DFT results

Task: estimate the BEEF-vdW result for the BaPdSn3(100) surface [I4mm, No. 107] (9.8-Å-thick slab) (remark: doubtful).
Answer: electronic DOS in a window of about ±0.2 eV centered on the Fermi energy 0.467 states/eV per atom